AcGa2Ru2 (I4/mmm) / r²SCAN / DOS asymmetry about the Fermi level (excess of states just below over just above) 45 % / smaller of the densities of states just below and just above the Fermi level 0.45 per eV per atom